DFT results

Task: estimate the PBEsol + Landauer transport result for interstitial O at the asymmetric 31° grain boundary (-5 -3 4)/(-3 2 1) in θ-CuAl2 (site ranked 63 of 88 from the most stable by a learned potential, 0.91 solute atoms per nm²) (remark: the same calculation in r2SCAN missed its lab check on pure metals' clean boundaries).
Answer: specific resistance added to the clean boundary's 0.113 fΩ m², specific resistance 1.05 fΩ m², mean electron reflection probability (incident from the (-5 -3 4) grain) 51.4 %, mean electron reflection probability (incident from the (-3 2 1) grain) 49.8 % and Landauer conductance per area 0.4840 ×10¹⁵ S/m²

Task: estimate the LAK on r2SCAN geometries result for an O atom (bonded to 4 In; 3.27 Å from the defect) at an O vacancy holding one H (charge -1; as H on metal; the missing O was bonded to 1 In, 1 Ga and 1 Zn; nearest metals Zn at 1.9 Å, In at 2.2 Å, Ga at 2.4 Å, Ga at 3.0 Å and Ga at 3.4 Å) in a-InGaZnO (In:Ga:Zn = 2:1:1) (remark: such values missed their lab check; a learned potential made the glass; metals trap two of the electrons, and in HSE06 such forms are almost never as stable as charge +1; includes a lasting rearrangement of the glass).
Answer: quadrupole coupling C_Q of ¹⁷O -1.43 MHz

Q: What does DFT-r2SCAN give for an In atom (bonded to 6 O; 2.48 Å from the defect) at interstitial H (charge +1; as a hydroxyl; nearest metals Ga at 2.4 Å, In at 2.5 Å, In at 2.7 Å, In at 2.9 Å and In at 3.0 Å) in amorphous-phase InGaZnO$_4$ (remark: not checked against measurements; a learned potential made the glass; without the cell's charged background, about 0.2 eV higher per unit of positive charge; with the core hole its sign may differ)?
A: The initial-state In 1s binding-energy shift (relative to its element's mean in the defect-free film) is 0.39 eV and the initial-state In 1s binding-energy shift (relative to the same atom without the defect) is 0.36 eV.

Q: What does r2SCAN + T-matrix and Boltzmann transport give for N on O's site in β-Ga2O3 (C2/m) (threefold (two tetrahedral Ga neighbors) O site, neutral, 1 unpaired electron, 1e20 defects/cm³) (remark: this method missed its lab check; leaves out scattering by the defect's spin or reorientation; the longest shear waves are probably too slow)?
A: The mean phonon-defect scattering rate from the mass change alone (1 THz) is 6e-05 ns⁻¹.

Task: estimate the rev-vdW-DF2 result for CH$_3$CHCHC adsorbate on Al$_3$Ti(110), Al-terminated.
Answer: net Bader charge on the adsorbate -2.21 e, work function change on adsorption (one adsorbate per 1.4 nm²) -0.18 eV and highest harmonic wavenumber of the adsorbate 2999 cm-1

Q: What does DFT (LDA) give for a coherent rutile TiO$_2$/SnO$_2$ multilayer with periodic (100) stacking (1 and 1 cation planes in turn, stress-free, space group Cmm2, the ideal rutile cell's axes) (remark: not checked against measurements)?
A: The lattice constant a is 4.653 Å, the lattice constant b is 4.653 Å, the lattice constant c is 3.051 Å, the volume per formula unit is 33.03 Å³ and the largest deviation of a cell angle from 90° is 0.3 degrees.

Task: estimate the HSE06 ΔSCF result for a Hf atom (bonded to 7 O at 2.04 to 2.28 Å; 6.4 Å into the orthorhombic HfO2 from the interface) in a stack of orthorhombic HfO$_2$(100)/amorphous Al$_2$O$_3$ stack (remark: atoms' shifts narrowly missed their lab check; one small model of the interface; the frozen core made Hf's shifts 21% too large in test molecules).
Answer: core-level Hf 4f binding-energy shift (relative to the mean line inside the orthorhombic HfO2) 0.02 eV

Q: What does PBE0-D3(BJ)//ωB97X-D3(BJ) give for the gas-phase dissociation GaCl2(OSiH3) → GaCl(OSiH3) + Cl (remark: not checked against measurements)?
A: The bond dissociation energy at 0 K is 4.11 eV.

Task: estimate the ωB97M-V/SMD//B3LYP-D4 result for Si-N bond scission by aqueous NH$_3$ in SiF$_3$-NHSiH$_3$ (a model cluster for Si3N4) (extra explicit waters: 3, etchant: 1 M, mechanism: associative) (remark: this method missed its lab check; no saddle was found, so a constrained structure stands in for it; in ωB97M-V/SMD it lies below a neighboring minimum, so is no barrier from that side).
Answer: Gibbs energy of the first transition state relative to the separated reactants (Si-O forms and H transfer, 25 °C) 28.2 kJ/mol

Task: estimate the DFT-r2SCAN result for a Re$_{\mathrm{Zr}}$ center in monoclinic ZrO$_2$ (P2$_1$/c) (most favourable atomic arrangement for each defect charge) (remark: not checked against measurements).
Answer: transition level above valence band (+2/+1) 1.46 eV, pressure coefficient of the transition level's height above the valence band (+2/+1) 1 meV/GPa and pressure coefficient of the transition level's depth below the conduction band (+2/+1) 0 meV/GPa

Q: What does HSE06+D3(BJ)//r2SCAN+rVV10 give for a 4-atom Au cluster on monolayer WS2 (lowest form found, unreacted with the surface) (remark: the same calculation in r2SCAN+rVV10 missed its lab check)?
A: The binding energy per atom against isolated adatoms (positive if bound) is 1.23 eV, the binding energy per atom against free atoms (positive if bound) is 2.12 eV and the energy to split into adsorbed clusters of 2 and 2 atoms is 1.09 eV.

Task: estimate the PBE0-D3(BJ)/SMD//B3LYP-D4 result for the oxidation of the Si–Ge bond in the SiGe cluster model Si(GeH$_3$)F$_2$-GeH$_3$ by HO$_2$⁻ in water (with 3 extra water molecules treated explicitly, 1 mol L⁻¹ etchant, oxidation via a multistep mechanism) (remark: this method missed its lab check; another path, with a much lower barrier, may be taken instead; ωB97M-V's barriers for Ge and SiGe are far above those from measured etch rates).
Answer: Gibbs energy barrier at 25 °C (largest rise from the reactants or any minimum reached first) 27.7 kJ/mol and log10 of the Eyring rate per bond in s⁻¹ (25 °C, 1 mol/L of etchant) 7.9

Task: estimate the DFT-r2SCAN result for one Cl atom captured by the N monovacancy in TiN (Fm$\bar{3}$m) (Cl coordinated by 6 Ti and 12 N).
Answer: Bader charge of Cl -0.87 e and Bader volume of Cl 15.2 Å³

Task: estimate the optB88-vdW//rev-vdW-DF2 result for the reaction Ni(tmeda)* → Ni(CH3N(CH3)CH2CHN(CH3)CH3)* + H* on Ni-terminated δ-Ni2Si(100) (axes b < a < c) (tmeda: tetramethylethylenediamine) (remark: the same calculation in rev-vdW-DF2 missed its lab check; the barrier may be too low, as DFT didn't follow the whole path).
Answer: activation barrier from the adsorbed reactant 1.25 eV

Task: estimate the harmonic transition-state theory on optB88-vdW//rev-vdW-DF2 result for CNH* → CN* + H* on the Mo/N-terminated β-Mo$_2$N(001) surface (remark: the same calculation in rev-vdW-DF2 missed its lab check on barriers; the program warned about an electronic state).
Answer: log10 of the forward rate constant in s⁻¹ (200 °C) 5.7, log10 of the forward rate constant in s⁻¹ (300 °C) 7.1 and log10 of the forward rate constant in s⁻¹ (400 °C) 8.0

Q: What does harmonic transition-state theory on rev-vdW-DF2 give for the reaction Al(CH3CH(CH2)CH3)2* + ScCl3* → Al(CH3CH(CH2)CH3)2Cl* + ScCl2* on Al/Sc-terminated Al3Sc(111) (remark: this method missed its lab check on barriers)?
A: The log10 of the forward rate constant in s⁻¹ (200 °C, per site at unit coverages) is 1.7, the log10 of the forward rate constant in s⁻¹ (300 °C, per site at unit coverages) is 3.6, the log10 of the forward rate constant in s⁻¹ (400 °C, per site at unit coverages) is 5.0 and the log10 of the backward rate constant in s⁻¹ (300 °C, per site at unit coverages) is 10.3.

Q: What does rev-vdW-DF2 give for CCO(ads) → CO(ads) + C(ads) on Ru(0001) (remark: this method missed its lab check)?
A: The activation barrier from the adsorbed reactant is 0.38 eV.

Task: estimate the r2SCAN on r2SCAN+rVV10 geometries result for 2H-WS2 (P63/mmc) with V on 2% of the W sites (3.7×10²⁰ cm⁻³) (bulk layered crystal, periodic array of neutral dopants, at the undoped r2SCAN+rVV10 lattice, no spin-orbit coupling) (remark: not checked against measurements).
Answer: number of free holes per dopant 1

Task: estimate the DFT (LDA) result for perovskite SrTiO3 with 2 La for Sr and 2 Ga for Ti in 8 formula units (one quasi-random cell, stress-free) (remark: not checked against measurements).
Answer: energy relative to 0.75 perovskite SrTiO3 + 0.25 perovskite LaGaO3 -0.1 meV per formula unit

Task: estimate the B3LYP-D4/C-PCM result for the first transition state in the aqueous cleavage of the Si-N bond of Si(NHSiH3)2F-NHSiH3 (a cluster model of silicon nitride) by OH⁻ with N(CH3)4⁺ (3 further explicit waters, etchant at 1 mol/L, its parts already together, associative path; at this point: Si-O forms).
Answer: Si-N distance (bond to the leaving group) 1.713 Å, magnitude of the imaginary frequency 87 cm-1, Si-O distance (forming bond) 2.860 Å and angle between the forming bond and the bond to the leaving group 79 degrees

Q: What does r2SCAN on r2SCAN+rVV10 geometries give for a C atom (in C5H13O2Si; bonded to 2 H and 2 C) of the adsorbed product of the step O-H* + Si(nPr)(OMe)3 → O-Si(nPr)(OMe)2* + MeOH on ($\bar{1}$11)-oriented monoclinic HfO$_2$ after surface hydroxylation (2.3 × 10¹⁴ terminal and 2.3 × 10¹⁴ bridging OH groups/cm²) (coverage = 0.76/nm2) (remark: the product may have lower forms)?
A: The Bader charge of C (ground state) is 0.04 e, the Bader charge of C (with the core hole, counting its charge) is -1.06 e and the adsorbate's gain of Bader electrons with the core hole (which overstates the charge transfer) is 0.11.

Q: What does LAK on r2SCAN geometries give for an O atom (bonded to 4 In; 4.00 Å from the defect) at interstitial H (charge -1; as H on metal; nearest metals In at 1.8 Å, In at 1.9 Å, Zn at 3.1 Å, In at 3.3 Å and Ga at 3.3 Å) in a-InGaZnO (In:Ga:Zn = 4:1:1) (remark: such values missed their lab check; a learned potential made the glass; usually not the lowest form at this charge)?
A: The quadrupole coupling C_Q of ¹⁷O is -1.77 MHz.

Task: estimate the optB88-vdW//rev-vdW-DF2 result for MoO$_2$F$_2$* → MoO$_2$F* + F* on Mo(111) (remark: this method puts whole depositions too far uphill).
Answer: reaction energy (each species adsorbed separately) -0.38 eV

Q: What does PBEsol on rescaled r2SCAN geometries give for the C-P pair (interstitial C and P on Cu's site) in Cu (Fm-3m) (108-site supercell, 1.75 Å apart, sharing no host neighbours, C beside 4 Cu) (remark: not checked against measurements)?
A: The binding energy (positive if they attract) is 0.271 eV.